Calculated properties

Q: What does HSE06-D3(BJ)//r2SCAN+rVV10 with a CCSD(T) cluster correction give for the etch step (*Si)SiF3 → *SiF + SiF2(g) (SiF2 leaving; once the site has reacted with 2 F2) on slab of Si(110) whose top-layer atoms are each capped with one F (A_cell = 1.25 nm²) (remark: r2SCAN+rVV10 missed its lab check on barriers)?
A: The activation barrier is 1.72 eV.

Q: What does ωB97M-V//r2SCAN+rVV10 give for the etch step H(g) → H (on its neighbour O), with none of the surface's bonds parted (the first reaction of H• near the Si-O back bond of (*O)2(*S)SiF; S in place of one of the site's O neighbours) on hydroxylated (101) surface of α-cristobalite SiO2 with 4.9 single silanol groups nm⁻² (1.63 nm² slab cell) (remark: r2SCAN+rVV10 missed its lab check on barriers; another bond may react more easily; semilocal DFT tends to lower or remove radicals' barriers)?
A: The activation barrier (from the adsorbed state) is 1.73 eV, the transition-state energy (relative to the separated reactants) is 1.77 eV, the reverse barrier is 0.89 eV and the overall barrier (largest rise from any state to a later one) is 1.77 eV.